| compound | symmetry | functional | formation enthalpy [eV atom⁻¹] |
|---|---|---|---|
| Ba3Ca3IrPt2 | P-62m | DFT (r2SCAN) | -0.6 |